* TiRh$_{2}$Al$_{8}$ in Immm, no. 71, neutral point defect $\mathrm{Vac_{Rh}}$, 33 atoms/cell: LDA D(E) averaged from about 0.4 eV below to about 0.4 eV above E$_{F}$ 0.358 states/eV per atom
* Ti3Pt in Pm-3n, V substituting for Ti, 1 in 24: r²SCAN+SOC D(E) averaged from about 0.4 eV below to about 0.4 eV above E$_{F}$ 1.111 states/eV per atom
* ScNbSi in I4/mmm, neutral Sc-on-Nb antisite, 30-atom cell: r²SCAN+rVV10 D(E) averaged from about 0.4 eV below to about 0.4 eV above E$_{F}$ 0.824 states/eV per atom
* Ca2AgIn5 in I4/mmm, neutral Ca vacancy, 32-atom cell: HSE06 D(E) averaged from about 0.4 eV below to about 0.4 eV above E$_{F}$ 0.415 states/eV per atom
* BaCaIr$_{2}$N$_{2}$ in P-4m2, no. 115: SCAN+rVV10 D(E) averaged from about 0.4 eV below to about 0.4 eV above E$_{F}$ 0.398 states/eV per atom
* Mg6Ga5Al in Immm, neutral Ga vacancy (site 1 of 3), 36-atom cell: HSE06 D(E) averaged from about 0.4 eV below to about 0.4 eV above E$_{F}$ 0.313 states/eV per atom
* Nb2Cu3Al in P63/mmc, Hf substituting for Nb, 1 in 12: BLYP D(E) averaged from about 0.4 eV below to about 0.4 eV above E$_{F}$ 1.121 states/eV per atom, spin polarization around the Fermi energy -5.04 %, total spin magnetic moment of the cell 3.028 μ_B, max. atomic spin moment m$_{s}$ 0.376 μ_B
* Ti$_{2}$VC$_{2}$ in C2/m, no. 12: HSEsol D(E) averaged from about 0.4 eV below to about 0.4 eV above E$_{F}$ 0.404 states/eV per atom
* TiTa3Nb2C3 in P3m1, neutral Ta vacancy (site 1 of 3), 36-atom cell: PBEsol D(E) averaged from about 0.4 eV below to about 0.4 eV above E$_{F}$ 0.591 states/eV per atom
* Hf$_{6}$GaBi$_{2}$ in P-62m, no. 189, neutral point defect $\mathrm{O_{i}}$, 27 atoms/cell: vdW-DF3-opt2 D(E) averaged from about 0.4 eV below to about 0.4 eV above E$_{F}$ 0.448 states/eV per atom
* La$_{3}$YSn$_{4}$ in Cm, no. 8: r2SCAN D(E) averaged from about 0.4 eV below to about 0.4 eV above E$_{F}$ 0.675 states/eV per atom, G$_{H}$ 32.70 GPa, aggregate Young's modulus Y (VRH) 83.28 GPa, formation energy referenced to the Cmcm phases of LaSn and YSn 17.91 meV atom⁻¹, Poisson's ratio (Voigt–Reuss–Hill average) 0.273, longitudinal sound speed in the polycrystalline material 4.005 km/s
* Hf$_{2}$TiS$_{2}$Se$_{4}$ in P-3m1, no. 164, neutral point defect $\mathrm{Vac_{Ti}}$, 36 atoms/cell: r2SCAN D(E) averaged from about 0.4 eV below to about 0.4 eV above E$_{F}$ 0.286 states/eV per atom
* Hf$_{6}$VC$_{7}$ in C2/m, no. 12, neutral point defect $\mathrm{Va_{C}}$ (site 4 of 4), 42 atoms/cell: PBEsol D(E) averaged from about 0.4 eV below to about 0.4 eV above E$_{F}$ 0.218 states/eV per atom
* Nb3MnS6 in P6322: PBEsol D(E) averaged from about 0.4 eV below to about 0.4 eV above E$_{F}$ 0.363 states/eV per atom, spin polarization around the Fermi energy 52.23 %, max. atomic spin moment m$_{s}$ 3.545 μ_B
* ScTe (scandium monotelluride) in P6$_{3}$/mmc, no. 194: optB88-vdW D(E) averaged from about 0.4 eV below to about 0.4 eV above E$_{F}$ 0.723 states/eV per atom
* Ba$_{4}$Rh$_{2}$Ag in I-42d, no. 122, point defect $\mathrm{Au_{Ag}}$, 1 out of 4: r2SCAN D(E) averaged from about 0.4 eV below to about 0.4 eV above E$_{F}$ 0.487 states/eV per atom
* TaCo$_{2}$ in Fd-3m, no. 227: vdW-DF-C09 D(E) averaged from about 0.4 eV below to about 0.4 eV above E$_{F}$ 1.407 states/eV per atom, spin polarization around the Fermi energy -8.36 %, max. atomic spin moment m$_{s}$ 0.261 μ_B
* Sr2CaPd4Sb3 in C222, In substituting for Pd (site 2 of 3), 1 in 12: HSE06 D(E) averaged from about 0.4 eV below to about 0.4 eV above E$_{F}$ 0.319 states/eV per atom
* Ti$_{4}$CN$_{2}$ in P1, no. 1: PBEsol D(E) averaged from about 0.4 eV below to about 0.4 eV above E$_{F}$ 0.361 states/eV per atom
* Pb2AsI in R3m: AM05 D(E) averaged from about 0.4 eV below to about 0.4 eV above E$_{F}$ 0.104 states/eV per atom
* Ag5CuSn2 in Fmm2, neutral Ag vacancy (site 2 of 5), 32-atom cell: r2SCAN D(E) averaged from about 0.4 eV below to about 0.4 eV above E$_{F}$ 0.280 states/eV per atom
* pašavaite (Pd$_{3}$Pb$_{2}$Te$_{2}$): HSEsol D(E) averaged from about 0.4 eV below to about 0.4 eV above E$_{F}$ 0.247 states/eV per atom
* Sc$_{3}$In$_{2}$Al in P4/mmm, no. 123, point defect $\mathrm{Cd_{In}}$, 1 out of 8: PBEsol D(E) averaged from about 0.4 eV below to about 0.4 eV above E$_{F}$ 0.815 states/eV per atom
* MgPd$_{2}$As in Pnma, no. 62, neutral point defect $\mathrm{Mg_{As}}$, 32 atoms/cell: r2SCAN D(E) averaged from about 0.4 eV below to about 0.4 eV above E$_{F}$ 0.325 states/eV per atom
* V$_{4}$Pd$_{3}$ in P6/mmm, no. 191: HISS+SOC D(E) averaged from about 0.4 eV below to about 0.4 eV above E$_{F}$ 0.612 states/eV per atom
* TaIrRhCo in P-1, no. 2: BEEF-vdW D(E) averaged from about 0.4 eV below to about 0.4 eV above E$_{F}$ 0.753 states/eV per atom
* Ba$_{5}$As$_{2}$ in P-1, no. 2, neutral point defect $\mathrm{Vac_{Ba}}$ (3-fold site), 28 atoms/cell: vdW-DF3-opt2 D(E) averaged from about 0.4 eV below to about 0.4 eV above E$_{F}$ 0.951 states/eV per atom
* Mo2Ga2C in P63/mmc, V substituting for Mo, 6.25% V: HSE06 D(E) averaged from about 0.4 eV below to about 0.4 eV above E$_{F}$ 0.331 states/eV per atom
* Pd2In3 in P-3m1, Ti substituting for In (11-fold site), 5.56% Ti: HSE06 D(E) averaged from about 0.4 eV below to about 0.4 eV above E$_{F}$ 0.272 states/eV per atom
* ZrSnS3Se in Cm, Br substituting for S (site 4 of 6), 16.7% Br: TM D(E) averaged from about 0.4 eV below to about 0.4 eV above E$_{F}$ 0.186 states/eV per atom
* PdAsO$_{4}$ in I4$_{1}$md, no. 109, point defect $\mathrm{Sn_{As}}$, 1 out of 6: PBEsol D(E) averaged from about 0.4 eV below to about 0.4 eV above E$_{F}$ 0.303 states/eV per atom
* IrGaO$_{4}$ in I4$_{1}$md, no. 109: HSE06 D(E) averaged from about 0.4 eV below to about 0.4 eV above E$_{F}$ 0.171 states/eV per atom